Calculated properties

formula, space group, system, theory, remark, result
KNaSe, F-43m, "P_Se defect, 1 out of 8", r2SCAN meta-GGA, -, total magnetic moment per cell 1 Bohr magnetons
HfZrO4, Cmmm, "(100)-oriented surface, 3.5 Å thick film", DFT (PBE), -, surface energy per unit area 1.94 J/m²
BiF5, I4/m, -, HSEsol, doubtful, calculated maximum bandgap in the neighbourhood of the Fermi energy 3.885 eV
ScAlInGaO6, R3, -, DFT (PBE), doubtful, harmonic average of the effective mass of holes over crystal directions 3.023 m0